H$_{2}$O$_{2}$/fluorinated β-Ga$_{2}$O$_{3}$(010) (F_t 2.9 nm⁻², F_br 8.7 nm⁻²), molecularly adsorbed at 0.73 per nm² by RPBE-D3//r2SCAN+rVV10 (remark: not checked against measurements; the surface is metastable, as it has a lower form; a bond of the surface opens) → ΔE$_{ads}$ (negative means binding) -1.08 eV
the gas-phase dissociative electron attachment e⁻ + NbOBr3 → NbOBr2⁻ + Br by B2GP-PLYP-D3(BJ)//ωB97X-D3(BJ) (remark: not checked against measurements) → thermodynamic threshold (T = 0 K) 1.81 eV
alpha-quartz SiO2 (P3221), interstitial Si, net spin 0 μB at charge +2 and 1 μB at charge +1, in a metastable form at charge +2 by DD-r2SCAN → transition level ε(+2/+1) measured from the VBM 5.35 eV, transition level ε(+2/+1) measured down from the CBM 5.23 eV
otherwise clean GaN(10$\bar{1}$0) surface, reaction CH3* + H* → CH4(g) (recombinative desorption) at two top atoms that surface each other across a trough (Ga-CH3 and N-H), cell cross-section 1.32 nm² parallel to the surface by r2SCAN+rVV10 → ZPVE correction to the activation barrier -0.14 eV, zero-point correction to ΔE$_{rxn}$, to the separated products -0.07 eV
an O vacancy in amorphous In-Ga-Zn oxide (In:Ga:Zn = 10:1:1) by r2SCAN (remark: a learned potential made the glass; probably too shallow; leaves out levels buried in the valence band; some of its traps are shallow in r2SCAN, and may ionise in a larger cell) → standard deviation over sites of the occupied Kohn-Sham defect level, charge 0 0.33 eV
gaseous Nb(NMe2)4, name: tetrakis(dimethylamido)niobium by ωB97M-V//ωB97X-D3(BJ) (remark: not checked against measurements; a ground state's spin is unsure; the ion is at best metastable) → adiabatic electron affinity -0.25 eV, VDE of the anion 0.22 eV
rutile TiO2, (101) film strained 50% of the way to the lattice of MoO2, space group P1 by DD-PBE0 on r2SCAN+rVV10 geometries (remark: not checked against measurements; its symmetry isn't settled) → theoretical band-gap energy 3.13 eV
the reaction CH3CH(CH3)OH* → CH3C(CH3)OH* + H* on W(110) by RPBE//rev-vdW-DF2 (remark: not checked against measurements) → reaction energy with each species adsorbed separately 0.08 eV
reaction Ru(cyclo[CCHCHCHCHCH])(chd)* → Ru(chd)* + cyclo[CCHCHCHCHCH]* on Ru(0001) precovered with 7.5 CO per nm², 1.59 nm² cell, chd: 1,3-cyclohexadiene by r2SCAN+rVV10//rev-vdW-DF2 (remark: the same calculation in rev-vdW-DF2 missed its lab check on clean surfaces' barriers) → E$_{TS}$ − E$_{IS}$, with the adsorbed reactant as initial state 0.55 eV, E$_{a}$ of the reverse step, with the products adsorbed apart as the reference 0.39 eV
gaseous Si(SiH3)2, name: bis(silyl)silicon by ωB97X-D3(BJ) → zero-point vibrational energy (ZPVE) 1.362 eV
gas-phase abstraction Ru(EtCp)(dmpd) + H → Ru(cyclo[C(CHCH3)CHCHCHCH])(dmpd) + H2, dmpd: 2,4-dimethylpentadienyl by transition-state theory with Eckart tunneling on ωB97M-V//ωB97X-D3(BJ) (remark: not checked against measurements) → log₁₀[k$_{∞}$(100 °C)/(cm³ molec⁻¹ s⁻¹)] -14.3, log₁₀[k$_{∞}$(200 °C)/(cm³ molec⁻¹ s⁻¹)] -13.7, log₁₀[k$_{∞}$(300 °C)/(cm³ molec⁻¹ s⁻¹)] -13.2, log₁₀[k$_{∞}$(400 °C)/(cm³ molec⁻¹ s⁻¹)] -12.8
gaseous Co(CH3C(O)CHC(CH2)O)(acac), acac: acetylacetonate by ωB97M-V//ωB97X-D3(BJ) → ground-state spin multiplicity (2S+1) 5
crystalline ZnF$_{2}$ (P42/mnm), etch reaction ZnF2(s) + CH4(g) → ZnF(CH3)(g) + HF(g) by rev-vdW-DF2//r2SCAN+rVV10 (remark: only r2SCAN+rVV10 has a lab check's verdict) → total reaction energy per atom removed 2.72 eV
bare RuAl(110), surface Ru atom (bonded to 6 Al and 4 Ru, and to N of the adsorbate; 0.2 Å above the adsorbate-free surface's top heavy atom) beside intact adsorbed SiMe3(NMe2), coverage 1.00 per nm² by r2SCAN ΔSCF on r2SCAN+rVV10 geometries (remark: its lab check passed, but had no case like this; its calibration, in a metal, may not carry over) → Ru 3d5/2 core-level binding energy relative to E$_{F}$ (calibrated against one experimental peak) 278.82 eV
clean (111) surface of iridium, Si atom (in SiH; bonded to H, and to 3 Ir of the surface; one of 2 alike) of reacted Si2H6 (split into H2Si2 (on Ir) and 4 × H (on Ir)), adsorbed at an areal density of 0.98/nm² by RPBE ΔSCF on r2SCAN+rVV10 geometries (remark: not checked against measurements; other products may be lower) → Si 2p3/2 core-level shift relative to Si bonded to 3 H and one Si in gas-phase Si$_{2}$H$_{6}$ after adding the work function of the adsorbate-free surface -1.38 eV
isolated system of one neutral aluminum atom and one neutral cadmium atom, lowest electronic state found, relative to the separated-atom limit by scalar-relativistic CCSD(T) (remark: not checked against measurements) → V(r = 0.5 Å) 1181.4 eV, V(r = 0.6 Å) 678.1 eV, V(r = 0.7 Å) 417.5 eV, V(r = 0.8 Å) 268.7 eV, V(r = 0.9 Å) 168.9 eV, V(r = 1 Å) 105.6 eV